## orthorhombic Na₇Li₄Cu₃SnTe₉ in No. 20
HSEsol results
theoretical band gap E_g: 1.1 eV

## tetragonal K₂BaCu₄F₁₆ in No. 89
DFT (r2SCAN) results
theoretical band gap E_g: 1.9 eV

## trigonal ZnU₂O₆ in No. 150
DFT (r2SCAN) results
theoretical band gap E_g: 1.5 eV

## tetragonal Cs₉MgAs₈Cl₇ in No. 111, start: HSE06
GW (G₀W₀@HSE06) results
theoretical band gap E_g: 2.9 eV

## Mn2Pd in Pmma
DFT (r2SCAN) results
theoretical band gap E_g: 0.0 eV

## tetragonal Pb₄Zr₃TiO₁₂ in No. 107
hybrid DFT (HSE06) results
theoretical band gap E_g: 3.3 eV

## hexagonal K₇P₃ in No. 194
hybrid DFT (HSE06) results
theoretical band gap E_g: 0.6 eV

## triclinic NaLi₄Sc₆Cr₃O₆(CO₃)₁₀ in No. 2
hybrid DFT (HSE06) results
theoretical band gap E_g: 4.4 eV